Calculations on a Cd dopant on an Au site (CdAu) in cubic Au3NbTe4 in P-43m, no. 215 (site fraction 1/12) with optB86b-vdW (remark: doubtful: it includes the strain energy of another functional's geometry) yield a substitution energy of 0.66 eV.
With r2SCAN+SOC, we obtain for Ga substituting for Ge (site 1 of 8) in TaNb2MoGe8 in Pm (1 in 16) (remark: doubtful: it includes the strain energy of another functional's geometry) a substitution energy of 0.57 eV.
With r²SCAN, we obtain for W substituting for Nb (site 2 of 2) in HfNb2Mo3N6 in P312 (1 in 6) a substitution energy of 1.77 eV.
With optB88-vdW, we obtain for a Si dopant on a P site (SiP) (site 3 of 3) in rhombohedral AsB5P3Sb in R3m, no. 160 (site fraction 1/12) (remark: doubtful: it includes the strain energy of another functional's geometry) a substitution energy of 1.11 eV.
With LDA, we obtain for a Mg dopant on an In site (MgIn) in tetragonal Ca5In in P4/mmm, no. 123 (site fraction 1/4) a substitution energy of 0.88 eV.
Calculations on an I dopant on a Te site (ITe) in monoclinic AlCuSTe in Cc, no. 9 (site fraction 1/10) with MACE-MPA-0 (machine-learned potential) yield a substitution energy of 0.26 eV.
With LAK, we obtain for a Se dopant on a S site (SeS) (3-fold site) in monoclinic Ge4S2SnTe3 in Cm, no. 8 (site fraction 1/6) (remark: doubtful: it includes the strain energy of another functional's geometry) a substitution energy of -0.38 eV.
Calculations on Cl substituting for N (6-fold site) in Ca3Ta3WN8 in R-3m (1 in 16) with GGA-PBEsol yield a substitution energy of 3.39 eV.
Calculations on Ge substituting for Zn in InGaZnO4 in R3m (1 in 4) with r2SCAN+SOC yield a substitution energy of 2.52 eV.
With TM, we obtain for a Hg dopant on a Zn site (HgZn) (next to 4 Hf, 4 Y and 3 Zn) in rhombohedral Hf3Y2Zn2 in R3m, no. 160 (site fraction 1/8) (remark: doubtful: it includes the strain energy of another functional's geometry) a substitution energy of -0.08 eV.
With GGA-PBEsol, we obtain for a Co dopant on a Pt site (CoPt) in hexagonal Ir3LaPt2 in P6/mmm, no. 191 (site fraction 1/12) a substitution energy of 0.87 eV.
With PET-OMAD-S (machine-learned potential), we obtain for a Si dopant on an As site (SiAs) in rock-salt AsIn in Fm-3m, no. 225 (site fraction 1/16) a substitution energy of 1.05 eV.
With MS-B86bl, we obtain for a Sn dopant on a vanadium site (Sn_{V}) in monoclinic NiSe6V2 in C2/m, no. 12 (site fraction 1/6) (remark: doubtful: it includes the strain energy of another functional's geometry) a substitution energy of 2.75 eV.
Calculations on Mn substituting for Cu in Ti3CuAl2 in P2/m (1 in 4) with MACE-MPA-0 (machine-learned potential) yield a substitution energy of -0.16 eV.
Calculations on Si substituting for Sb (6-fold site) in a sheet of Bi2Sb2S3Se3 (1 in 12) with MACE-MPA-0 (machine-learned potential) yield a substitution energy of -0.80 eV.
With LDA, we obtain for a Se dopant on a Te site (SeTe) (3-fold site) in orthorhombic AuBaScTe3 in Cmcm, no. 63 (site fraction 1/18) (remark: doubtful: it includes the strain energy of another functional's geometry) a substitution energy of -0.49 eV.